Computed values

We ran hybrid DFT (HSE06) on Ge replacing Zn (Ge_Zn) in ZnTe (zinc telluride) (N↑ − N↓ equivalent to 1 μB at q = +1 and 0 μB at q = 0) (remark: such values missed their lab check) and found that its ΔE_rel at q = +1, initial geometry q = 0 is 0.25 eV, its S_HR in charge state +1, from the geometry of charge state 0 is 16, its effective phonon energy at charge +1, +1/0 configuration coordinate is 14 meV, its ΔE_rel at q = 0, initial geometry q = +1 is 0.27 eV, its S_HR in charge state 0, from the geometry of charge state +1 is 18 and its effective phonon energy at charge 0, +1/0 configuration coordinate is 14 meV.

We ran RPBE//rev-vdW-DF2 on the Ir(111) surface step CH3OH(a) → CH2OH(a) + H(a) (1.9 MeCp/nm² preadsorbed) (simulation cell of 1.61 nm² in the surface plane) and found that its forward activation barrier from the adsorbed reactant is 1.14 eV and its reverse activation energy relative to the separately adsorbed products is 0.78 eV.

We ran PBEsol on rescaled r²SCAN geometries on one Br atom captured by the C monovacancy in TaC (tantalum carbide) (Fm-3m) (Br with 6 Ta and 12 C neighbors, incl. vacancy formation, μ_Br from HBr with H2 released, μ_C from pure C) (remark: not checked against measurements) and found that its dissolution energy neglecting zero-point vibrations is 5.71 eV and its dissolution energy with r2SCAN zero-point correction is 5.72 eV.

We ran rev-vdW-DF2 on O in-diffusion at Ru(10-15) (stepped surface) (adsorbed oxygen at 14.8 atoms per nm² (15 per cell), only the most loosely bound atom leaving the adlayer, from its most favorable surface site to its most favorable site at most 2.15 Å below the surface) (remark: not checked against measurements; the highest saddle may be that of a move along the surface) and found that its overall energy barrier without zero-point correction is 2.34 eV, its zero-point vibrational energy (ZPVE) correction to the barrier height is -0.02 eV and its attempt frequency at 300 °C is 7.8e+12 s⁻¹.

When Pt replacing In (Pt_In) in ordered In0.25Al0.75P (P-43m) (alloy with ordered site occupancies) is calculated with DD-RSH-CAM (remark: a charge may not be stable), the most positive thermodynamically stable charge state is 2 e.

When N on O's site next to Si on In's site in bixbyite In2O3 (Ia-3) (charge +4, C1 symmetry, local vibrational mode: the 2nd highest of 6 found about its light atoms, mainly a stretch of O-Si) is calculated with DFT (r2SCAN) (remark: its lab check passed, but had no case like this; the defect has a further local mode, which wasn't calculated), the isotopic shift Δν in the harmonic approximation (³⁰Si relative to ²⁸Si at the Si atom of the defect) is -13.5 cm⁻¹ and the ¹⁶O → ¹⁸O isotope shift of the harmonic frequency for an O atom 1.61 Å from the defect Si atom is -23.9 cm⁻¹.

When aqueous Ga-O scission with the HF/H3O⁺ pair as the etchant (GaF2(H2O)-OGa(OH)2(H2O) cluster for Ga2O3) (3 extra explicit H2O, [preassociated etchant] = 1 M, via initial coordination of the entering group to the metal) is calculated with ωB97M-V/SMD//B3LYP-D4 (remark: this method missed its lab check; the metal has fewer neighbors than in many solids, so may react far more easily than its film; the metal may hold too few waters; ωB97M-V's barriers on metals are below measured ones; forms with a further bridge, which can be much lower, were left out), the Gibbs free energy barrier at 25 °C (largest rise from the reactants or any preceding minimum) is 47.9 kJ mol⁻¹ and the per-bond log10 TST rate (rate in s⁻¹) for 1 M preassociated etchant at T = 25 °C is 4.4.

When splitting of chemisorbed CH2CHCHC into adsorbed CHCHCHC and a hydrogen adatom on Al-terminated Ni2Al3(10-11) is calculated with harmonic transition-state theory on r²SCAN+rVV10//rev-vdW-DF2 (remark: the same calculation in rev-vdW-DF2 missed its lab check on barriers), the log10(k_f/s⁻¹) at 200 °C is 4.0, the log10(k_f/s⁻¹) at 300 °C is 5.6, the log10(k_f/s⁻¹) at 400 °C is 6.6 and the log10 k_b (s⁻¹ per site, unit coverages) at 300 °C is 4.9.